Computed values

With r²SCAN, we obtain for Y3O4Br (Cmcm, #63) a n(Y 4d) per atom summed over filled states of 1.2, a mean energy of the filled yttrium 4d states measured from the valence band edge of -1.97 eV, a n(O 2p) per atom summed over filled states of 4.9, a mean energy of the filled oxygen 2p states measured from the valence band edge of -1.39 eV, a n(Br 4p) per atom summed over filled states of 5.4 and a mean energy of the filled bromine 4p states measured from the valence band edge of -1.75 eV.

Calculations on ZnFeMn2 (P4mm, #99) with r²SCAN yield a shortest Fe–Zn bond length of 2.64 Å, a shortest Mn–Fe bond length of 2.65 Å and a Mn–Mn nearest-neighbor distance of 2.67 Å.

Calculations on Ir3RhLa2P4 (P-4m2, #115) with r²SCAN yield a bulk elastic modulus of 174 GPa.

Calculations on GaPt2BaGe (P4/nmm, #129) with r²SCAN yield a g(E_F) of 0.62 per eV per atom.

Calculations on K2GeAs2 (Ibam, #72) with r2SCAN + SOC yield a valence-band spin-splitting energy of 0.00 meV, a spin-splitting coefficient α_VB of 0.00 eV Å, a conduction band spin-splitting energy of 0.00 meV and a conduction-band spin-splitting coefficient α of 0.00 eV Å.

With r2SCAN+rVV10, we obtain for CeRbTe2 (R-3m, #166) a bulk-to-shear modulus ratio of 1.74, a longitudinal elastic wave velocity (v_l) of 3.18 km s⁻¹, a transverse speed of sound of 1.81 km s⁻¹, an average sound speed v_avg of 2.01 km s⁻¹, a Debye characteristic temperature of 176 K and a minimum lattice thermal conductivity κ_min of 0.32 W/m-K.

With r2SCAN+rVV10, we obtain for C20H20I2N8 (P-1, #2) a splitting of the top two valence bands of 0.03 eV.

Calculations on Ir4MgSr2Ge3 (P-4m2, #115) with r²SCAN yield an electric field gradient V_zz at Sr of 2.07 ×10²¹ V/m², an electric field gradient asymmetry η at the strontium nucleus of 0.67, an unsigned quadrupole coupling constant (QCC) of Sr of 15.2 MHz, a position of the highest-frequency peak in the strontium NQR spectrum of 2.45 MHz, an electric field gradient V_zz at Mg of 0.29 ×10²¹ V/m² and an electric field gradient asymmetry η at the magnesium nucleus of 0.00.

With r²SCAN, we obtain for Ba3Zn3Ga2 (Cmcm) a bulk elastic modulus of 28 GPa.

With r2SCAN+rVV10 shifted to the HSE06 gap, we obtain for C16H17NO4 (P21, #4) a refractive index extrapolated to infinite wavelength of 1.69, an ε_∞ of 2.85, a real part of the complex refractive index at 589 nm of 1.72, a birefringence in the long-wavelength limit of 0.170, an optical birefringence at 589 nm of 0.184 and an Abbe number V_d of 30.

Calculations on CuSr2O2I2 (I4/mmm, #139) with r2SCAN+U+rVV10 yield an unsigned quadrupole coupling constant (QCC) of Cu of 55.7 MHz, a position of the highest-frequency peak in the copper NQR spectrum of 27.8 MHz, an electric field gradient V_zz at O of 11.1 ×10²¹ V/m², an electric field gradient asymmetry η at the oxygen nucleus of 0.28, an unsigned quadrupole coupling constant (QCC) of O of 6.87 MHz and a position of the highest-frequency peak in the oxygen NQR spectrum of 2.03 MHz.

With r²SCAN, we obtain for SnGa3Cu4Ca2 (P-4m2, #115) a real relative permittivity (n² − k²) at 633 nm of -16 and an Im(ε) at 633 nm of 16.

Calculations on NiCrV4O12 (P1) with r2SCAN+U yield an effective mass of electrons at an angle of 7° to the crystallographic b axis of 4.2 m_0, a m_e* (16° from a*) of 10 m_0 and an effective electron mass along c* of 48 m_0.

With r²SCAN, we obtain for CoFe8Zr3 (R3m, #160) a 4d-projected local density of states at the Fermi level per eV per zirconium atom of 0.64, a 3d-projected local density of states at the Fermi level per eV per iron atom of 0.58 and a 3d-projected local density of states at the Fermi level per eV per cobalt atom of 1.40.

Calculations on Ir5Rh2La12 (C2/m, #12) with r²SCAN yield a ⟨q_Bader⟩(La) of 1.17 e, a ⟨q_Bader⟩(Rh) of -1.66 e and a ⟨q_Bader⟩(Ir) of -2.15 e.

With r2SCAN+rVV10, we obtain for Nb3BrCl7 (Cm, #8) an elastic constant C44 of 5.4 GPa, an elastic constant C55 of 7.3 GPa, an elastic constant C66 of 40.2 GPa, an elastic constant C15 of -2.3 GPa, an elastic constant C25 of 2.2 GPa and an elastic constant C35 of -1.2 GPa.